| Compound | Case | Theory | Remark | Result |
|---|---|---|---|---|
| amorphous SiO2 with 4.1 OH per 100 Å² of surface | reaction Ru(C6H6)(chd) → Ru(C6H6)* + chd (Ru(C6H6)(chd) = (benzene)(1,3-cyclohexadiene)ruthenium) at a full inhibitor layer of bis(dimethylamino)dimethylsilane (bound by SiMe2(NMe2)2 + H* → SiC4H12N* + C2H7N; 2.1 per nm²), 1.45 nm² surface unit cell | r2SCAN+rVV10 | not checked against measurements; from a constrained structure, not a true saddle; includes a rearrangement of the surface; one patch of a glass that a learned potential made; the constraint may raise the top; the products lie above the transition state; the slab has a lower form | transition-state energy relative to the separated reactants 2.92 eV; transition-state energy difference between the inhibited and uninhibited surfaces (inhibited − uninhibited, each at its best site) 2.32 eV |
| clean Ru(0001) | reaction Ru(tmm)(CO)3 → Ru(tmm)(CO)2* + CO* (Ru(tmm)(CO)3 = tricarbonyl(trimethylenemethane)ruthenium) at a full inhibitor layer of bis(dimethylamino)dimethylsilane (bound by SiMe2(NMe2)2 → SiC6H17N2* + ½ H2; 1.9 per nm²), less one molecule per cell,, 1.57 nm² surface unit cell | r2SCAN+rVV10 | not checked against measurements; from a constrained structure, not a true saddle | transition-state energy relative to the separated reactants -3.30 eV; Ea from the adsorbed state 0.08 eV; transition-state energy difference between the inhibited and uninhibited surfaces (inhibited − uninhibited, each at its best site) 0.64 eV |
| m-ZrO2(-111) hydroxylated with 4.5 bridging OH nm⁻² | reaction O-H* + Ru(EtCp)2 → O-Ru(EtCp)* + EtCpH (Ru(EtCp)2 = bis(ethylcyclopentadienyl)ruthenium) at a full inhibitor layer of bis(dimethylamino)dimethylsilane (bound by SiMe2(NMe2)2 + H* → SiC4H12N* + C2H7N; 2.3 per nm²), less one molecule per cell,, 1.33 nm² surface unit cell | HSE06-D3(BJ)//r2SCAN+rVV10 | not checked against measurements | transition-state energy relative to the separated reactants 1.55 eV; Ea from the adsorbed state 2.91 eV; transition-state energy difference between the inhibited and uninhibited surfaces (inhibited − uninhibited, each at its best site) 0.77 eV; reaction energy to the adsorbed products, relative to the separated reactants 0.72 eV; ΔE, separated reactants → separated products 0.81 eV |
| AlN(0001) with θ(NH2) = 0.75 and θ(NH3) = 0.25 per top-layer Al atom | reaction N-H* + Ru(EtCp)2 → N-Ru(EtCp)* + EtCpH (Ru(EtCp)2 = bis(ethylcyclopentadienyl)ruthenium), 1.00 nm² surface unit cell | optB88-vdW//r2SCAN+rVV10 | r2SCAN+rVV10 missed its lab check on barriers; a lower path may exist; the polar slab has an unscreened field | transition-state energy relative to the separated reactants 2.40 eV |
| β-Si3N4(0001) surface terminated with 6.0 OH nm⁻² and 6.0 NH nm⁻² | reaction [C4H12NSi]* + Ru(tmm)(CO)3 → [C4H12NSi]Ru(tmm)(CO)2* + CO (Ru(tmm)(CO)3 = tricarbonyl(trimethylenemethane)ruthenium) at a full inhibitor layer of bis(dimethylamino)dimethylsilane (bound by SiMe2(NMe2)2 + H* → SiC4H12N* + C2H7N; 2.0 per nm²), 1.50 nm² surface unit cell | ωB97M-V//r2SCAN+rVV10 | not checked against measurements; an unconfirmed saddle; the slab has a lower form | transition-state energy relative to the separated reactants 1.42 eV; Ea from the adsorbed state 1.84 eV |
| clean Mo(110) | reaction [C5H4N]* + HfCl4 → Cl* + [C5H4N]HfCl3* at a full inhibitor layer of pyridine (bound by pyridine → C5H4N* + ½ H2; 4.6 per nm²), 1.54 nm² surface unit cell | r2SCAN+rVV10 | not checked against measurements | transition-state energy relative to the separated reactants 0.18 eV; Ea from the adsorbed state 0.66 eV; reaction energy to the adsorbed products, relative to the separated reactants -0.72 eV |
| clean W(110) | reaction Hf(OiPr)4 → Hf(OiPr)3* + OiPr* (Hf(OiPr)4 = tetraisopropoxohafnium) at a full inhibitor layer of acetic acid (bound by AcOH → C2H3O2* + ½ H2; 7.4 per nm²), less one molecule per cell,, 1.48 nm² surface unit cell | r2SCAN+rVV10 | not checked against measurements; a higher saddle may lie on the way; the inhibitors move aside, over an unknown barrier | transition-state energy relative to the separated reactants 2.77 eV; Ea from the adsorbed state 3.54 eV; transition-state energy difference between the inhibited and uninhibited surfaces (inhibited − uninhibited, each at its best site) 6.25 eV |
| amorphous Al2O3 with 7.2 OH per 100 Å² of surface | reaction O-H* + MoOF4 → O-MoOF3* + HF at a full inhibitor layer of (dimethylamino)trimethylsilane (bound by SiMe3(NMe2) + H* → SiC3H9* + C2H7N; 2.7 per nm²), less one molecule per cell,, 1.11 nm² surface unit cell | HSE06-D3(BJ)//r2SCAN+rVV10 | not checked against measurements; one patch of a glass that a learned potential made; the slab has a lower form | transition-state energy relative to the separated reactants -0.71 eV; Ea from the adsorbed state 0.76 eV; transition-state energy difference between the inhibited and uninhibited surfaces (inhibited − uninhibited, each at its best site) 0.61 eV; reaction energy to the adsorbed products, relative to the separated reactants -2.10 eV; ΔE, separated reactants → separated products -1.17 eV |